At the HSE level, Mo2BP (P63/mmc) (remark: without LO-TO splitting) shows a highest optical phonon frequency at Γ of 636 cm-1.

According to PBEsol+DMFT, NiSiO3 (nickel metasilicate) (R-3, #148) has a maximum long-time d-shell magnetic moment in the paramagnetic phase of 1.884 Bohr magnetons and a largest instantaneous d-electron local moment of 1.914 Bohr magnetons.

At the GGA-PBEsol level, Nb2PtNi (P4/mmm) (remark: without LO-TO splitting) shows a highest optical phonon frequency at Γ of 267 cm-1.

According to SevenNet-0 (machine-learned potential), Ir (Cmcm) has a maximum zone-centre phonon frequency ω_max of the modelled cell of 102.2 cm-1.

According to r2SCAN+SOC, NbP (niobium monophosphide) (Cmcm, #63) has a DOS within ~0.2 eV of E_F of 0.484 states/eV per atom and a Fermi-surface average of v_F of 4.772 10⁵ m/s.

According to GGA-PBEsol, Ca6HfSe7S (I4mm, #107) has a static k value of 13.0.

According to MACE-MPA-0 (machine-learned potential), Ta2Li (P21/m, #11) has a K_0 of 60 GPa.

At the GGA-PBEsol level, Ni2PtAl3 (Cmmm, #65) shows a lowest ω_opt(Γ) (< 0 if imaginary) of 90.11 cm-1.

According to rigid-ion Morse (force field), magnesium aluminum oxide spinel (-1.2% strain applied along the [111] axis) has a strain energy per atom of 1.283 meV atom⁻¹ and a tension-positive uniaxial stress of -3.636 GPa.

According to rVV10, Ge2Sb2S2Te3 (R3m, #160) has a K_0 of 34 GPa.

According to PET-MAD-S 1.6 (machine-learned potential), VNbCSn (P-3m1, #164) has a Voigt–Reuss–Hill shear modulus of 73.93 GPa, an isotropic Young's modulus in the Voigt–Reuss–Hill (VRH) scheme of 190.3 GPa, an elastic modulus C11 of 230.6 GPa, an elastic modulus C12 of 95.97 GPa, an elastic modulus C13 of 106.9 GPa and an elastic modulus C33 of 267.4 GPa.

At the GGA-PBEsol level, CaCdBr2 (R-3m, #166) shows a lowest ω_opt(Γ) (< 0 if imaginary) of 14.65 cm-1, a direction-averaged optical dielectric constant of 4.642, a mean long-wavelength refractive index of 2.155 and a Δn (n_e − n_o) of -0.280.

According to EAM (force field), MoCoPt2 (Cmcm, #63) has an average volume per atom of 14.3 Å^3/atom.

At the HISS level, CrAl4 (Im-3m, #229) shows a Voigt–Reuss–Hill shear modulus of 75.78 GPa, an isotropic Young's modulus in the Voigt–Reuss–Hill (VRH) scheme of 183.0 GPa, an elastic modulus C11 of 239.2 GPa, an elastic modulus C12 of 36.85 GPa, an elastic modulus C44 of 62.36 GPa and a maximum zone-centre phonon frequency ω_max of the modelled cell of 431.8 cm-1.

According to GAM, Ti4CoSi (I422) has a DOS within ~0.2 eV of E_F of 1.298 states/eV per atom.

According to r²SCAN, Cd2Si2AsP3 (C2) (on the lattice of Cd2Ge2AsP3) (remark: without LO-TO splitting) has a highest optical phonon frequency at Γ of 434 cm-1.